DFT results

trigonal CdBe5S5Se in P3m1; GGA-PBEsol; lowest optical phonon frequency at Γ (imaginary shown as negative): 46.49 1/cm; relative permittivity εr (electronic contribution, averaged over directions): 5.784; polarization-averaged long-wavelength refractive index: 2.405; ne − no: 0.077
rhombohedral Ag5Pd in R32; PET-MAD-S 1.6 (machine-learned potential); lowest optical phonon frequency at Γ (imaginary shown as negative): 70.79 1/cm
Pt3In4 in R-3m; MACE-MPA-0 (machine-learned potential); lowest optical phonon frequency at Γ (imaginary shown as negative): 39.87 1/cm
LaZr3 in P-6m2; PET-OMat-S (machine-learned potential); lowest optical phonon frequency at Γ (imaginary shown as negative): 39.12 1/cm
Sr3Sc2O5S in P4/mmm; r²SCAN; lowest optical phonon frequency at Γ (imaginary shown as negative): 38.61 1/cm; relative permittivity εr (electronic contribution, averaged over directions): 4.197; polarization-averaged long-wavelength refractive index: 2.049; ne − no: -0.007
BaEu4Ca in P4/mmm; r²SCAN; lowest optical phonon frequency at Γ (imaginary shown as negative): 24.71 1/cm
tetragonal MoNi3Zn2 in P4/mmm; r²SCAN; lowest optical phonon frequency at Γ (imaginary shown as negative): 109.2 1/cm
trigonal Al2PAs in P3m1; GGA-PBEsol; lowest optical phonon frequency at Γ (imaginary shown as negative): 82.77 1/cm; relative permittivity εr (electronic contribution, averaged over directions): 8.917; polarization-averaged long-wavelength refractive index: 2.986
CsAuZnTe2 in Cmme; r²SCAN; lowest optical phonon frequency at Γ (imaginary shown as negative): 27.22 1/cm
trigonal KLiPtF6 in P312; GGA-PBEsol; lowest optical phonon frequency at Γ (imaginary shown as negative): 85.97 1/cm; relative permittivity εr (electronic contribution, averaged over directions): 2.206; polarization-averaged long-wavelength refractive index: 1.485; ne − no: -0.061
monoclinic Al2Se2ClBr in Cm; r²SCAN+D3(BJ); lowest optical phonon frequency at Γ (imaginary shown as negative): 43.11 1/cm
monoclinic Ag2SiTe3 in C2/c; GGA-PBEsol; lowest optical phonon frequency at Γ (imaginary shown as negative): -32.42 1/cm
In4As2NP in Cm, +3% uniaxial strain along [001], other dimensions held; MACE-MPA-0 (machine-learned potential); lowest optical phonon frequency at Γ (imaginary shown as negative): 47.68 1/cm
BeP in C2/m; r²SCAN; lowest optical phonon frequency at Γ (imaginary shown as negative): 220.9 1/cm; lattice thermal conductivity at room temperature, averaged over x, y and z: 44.79 W/m·K; orientation-averaged phonon thermal conductivity at room temperature for isotopically pure material: 44.79 W/m·K
2H-CuAlO2 in P63/mmc; r²SCAN; lowest optical phonon frequency at Γ (imaginary shown as negative): 76.89 1/cm; lattice thermal conductivity at room temperature, averaged over x, y and z: 64.88 W/m·K; basal-plane (⊥ c) lattice thermal conductivity at room temperature: 57.02 W/m·K; κL along the c axis at room temperature: 80.60 W/m·K; orientation-averaged phonon thermal conductivity at room temperature for isotopically pure material: 65.90 W/m·K; vs measured: CuAlO2 (delafossite, R-3m): thermal conductivity 3.5 W/(m K) (298 K), thermal conductivity 3.5 W/(m K) (298 K, bulk material)
NaAgPtBr6 in P312; GGA-PBEsol; lowest optical phonon frequency at Γ (imaginary shown as negative): -28.22 1/cm
AgGeSb in P63mc; LDA; lowest optical phonon frequency at Γ (imaginary shown as negative): 41.46 1/cm
Fe2Co in I4/mmm, at 12 GPa; HSE; lowest optical phonon frequency at Γ (imaginary shown as negative): 272.3 1/cm
orthorhombic Al5PAsSb3 in Imm2; r²SCAN+D3(BJ); lowest optical phonon frequency at Γ (imaginary shown as negative): 57.59 1/cm
monoclinic W4Nb3Mo in Cm, +1.5% biaxial strain in the (001) plane; GGA-PBEsol; lowest optical phonon frequency at Γ (imaginary shown as negative): 139.8 1/cm
tetragonal WZnAl2 in I-4m2, at 15 GPa; GGA-PBEsol; lowest optical phonon frequency at Γ (imaginary shown as negative): 157.0 1/cm
CsCa2TaO5 in Immm, on the lattice of RbCa2TaO5; r²SCAN; lowest optical phonon frequency at Γ (imaginary shown as negative): 90.40 1/cm; relative permittivity εr (electronic contribution, averaged over directions): 3.944; polarization-averaged long-wavelength refractive index: 1.986
Mg5Pd in P-62m; GGA-PBEsol; lowest optical phonon frequency at Γ (imaginary shown as negative): 88.94 1/cm
orthorhombic BeZn2S3 in Imm2, at 6 GPa; r²SCAN; lowest optical phonon frequency at Γ (imaginary shown as negative): 90.67 1/cm; relative permittivity εr (electronic contribution, averaged over directions): 5.360; polarization-averaged long-wavelength refractive index: 2.315
AuPS2 in Pm, +2% biaxial strain in the (100) plane; HSE06+D3; lowest optical phonon frequency at Γ (imaginary shown as negative): 106.8 1/cm
tetragonal Sr4Zn in I4/mmm; GGA-PBEsol; lowest optical phonon frequency at Γ (imaginary shown as negative): 41.95 1/cm
Sr2PtGe in Amm2; GGA-PBEsol; lowest optical phonon frequency at Γ (imaginary shown as negative): 50.96 1/cm; electron-phonon coupling constant λ: 0.460; 300 K electron mean free path: 4.258 nm
hexagonal TeAsCl in P63mc, -2.4% uniaxial strain along [1-100]; HSE06+D3; lowest optical phonon frequency at Γ (imaginary shown as negative): 19.86 1/cm
monoclinic Si6CSn2Ge3 in C2, +0.8% biaxial strain in the (001) plane; SevenNet-0 (machine-learned potential); lowest optical phonon frequency at Γ (imaginary shown as negative): 71.55 1/cm
monoclinic La3NOS2 in C2/m, +2.25% shear strain between [100] and [010]; r²SCAN; lowest optical phonon frequency at Γ (imaginary shown as negative): 62.42 1/cm; relative permittivity εr (electronic contribution, averaged over directions): 5.588; polarization-averaged long-wavelength refractive index: 2.364
rhombohedral RbLi2Sb in R-3m; GGA-PBEsol; lowest optical phonon frequency at Γ (imaginary shown as negative): 44.18 1/cm
cubic NO2 in Im-3; rev-vdW-DF2; lowest optical phonon frequency at Γ (imaginary shown as negative): 58.68 1/cm